First-principles data

Formula  Space group  Case  Method  Result  observed
In5Ga3S8  P3m1  -  r2SCAN+D3(BJ)  D_calc 4.416 g/cc; mean nearest-neighbour (NN) spacing 2.452 Å; unit cell dimension a 3.753 Å; unit cell dimension c 32.05 Å; S-site bond length averaged over the 3 nearest neighbours 2.452 Å  -
Cd6MgSeTe6  Cm  -  r²SCAN  D_calc 5.376 g/cc; mean nearest-neighbour (NN) spacing 2.775 Å; unit cell dimension a 19.93 Å; b lattice parameter 4.592 Å; unit cell dimension c 11.22 Å; conventional unit cell angle β 111.9 deg  -
MnZnO₂  No. 141  -  PBE  D_calc 5.880 g/cc; mean nearest-neighbour (NN) spacing 2.175 Å; unit cell dimension a 4.403 Å; unit cell dimension c 8.876 Å; Zn-site bond length averaged over the 6 nearest neighbours 2.190 Å  -
NaAgCl₂  No. 123  -  PBE  D_calc 3.739 g/cc; mean nearest-neighbour (NN) spacing 2.812 Å; unit cell dimension a 3.991 Å; unit cell dimension c 5.624 Å; Na-site bond length averaged over the 6 nearest neighbours 2.819 Å  -
Ru₂SiO  No. 187  -  PBEsol  D_calc 8.739 g/cc; mean nearest-neighbour (NN) spacing 2.296 Å; unit cell dimension a 2.807 Å; unit cell dimension c 13.72 Å; Si-site bond length averaged over the 6 nearest neighbours 2.418 Å  -
GeBi₃GaTe₇  No. 156  -  rVV10  D_calc 6.927 g/cc; mean nearest-neighbour (NN) spacing 3.061 Å; unit cell dimension a 4.387 Å; unit cell dimension c 23.91 Å; Ga-site bond length averaged over the 6 nearest neighbours 3.027 Å  -
Cd2SnO4  Fd-3m  -  PBEsol  D_calc 7.029 g/cc; mean nearest-neighbour (NN) spacing 2.071 Å; unit cell dimension a 9.166 Å; Cd-site bond length averaged over the 6 nearest neighbours 2.293 Å  a = 9.206 Å (cubic spinel)
HfGeN₂  No. 12  -  r²SCAN  D_calc 9.150 g/cc; mean nearest-neighbour (NN) spacing 2.133 Å; unit cell dimension a 5.960 Å; b lattice parameter 9.543 Å; unit cell dimension c 5.661 Å; conventional unit cell angle β 109.3 deg  -
TiAl₃N₄  No. 221  -  PBE  D_calc 4.328 g/cc; mean nearest-neighbour (NN) spacing 2.070 Å; unit cell dimension a 4.139 Å; Al-site bond length averaged over the 6 nearest neighbours 2.070 Å  -
ordered Cd₀.₂₅Zn₀.₇₅Se  No. 156  -  PBE  D_calc 5.176 g/cc; mean nearest-neighbour (NN) spacing 2.505 Å; unit cell dimension a 4.121 Å; unit cell dimension c 13.62 Å; Se-site bond length averaged over the 4 nearest neighbours 2.536 Å  -
B₂NSb  No. 187  -  rev-vdW-DF2  D_calc 4.198 g/cc; mean nearest-neighbour (NN) spacing 1.933 Å; unit cell dimension a 3.348 Å; Sb-site bond length averaged over the 3 nearest neighbours 1.933 Å  -
Ti  No. 229  -  r²SCAN  D_calc 4.446 g/cc; mean nearest-neighbour (NN) spacing 2.853 Å; unit cell dimension a 3.294 Å; Ti-site bond length averaged over the 8 nearest neighbours 2.853 Å  density = 4.35 g/cm³ (β, high-temperature phase, first solid formed on freezing), a = 3.31 Å (β, bcc, high-temperature phase)
AlIn  Pm-3m  -  PBE  D_calc 5.226 g/cc; mean nearest-neighbour (NN) spacing 3.082 Å; unit cell dimension a 3.558 Å; shortest In nearest-neighbor distance 3.082 Å  -
InNa₃O₂  No. 47  -  r²SCAN  D_calc 3.508 g/cc; mean nearest-neighbour (NN) spacing 2.252 Å; unit cell dimension a 3.366 Å; b lattice parameter 4.406 Å; unit cell dimension c 6.887 Å; Na-site bond length averaged over the 2 nearest neighbours 2.300 Å  -
La₂Co₂O₃Se₂  No. 139  spins alternating (101) planes  PBEsol  D_calc 7.181 g/cc; mean nearest-neighbour (NN) spacing 2.270 Å  -
SbNbC₂  No. 160  -  PBE+D3(BJ)  D_calc 5.529 g/cc; mean nearest-neighbour (NN) spacing 2.093 Å; unit cell dimension a 3.389 Å; unit cell dimension c 21.62 Å; Nb-site bond length averaged over the 4 nearest neighbours 2.046 Å  -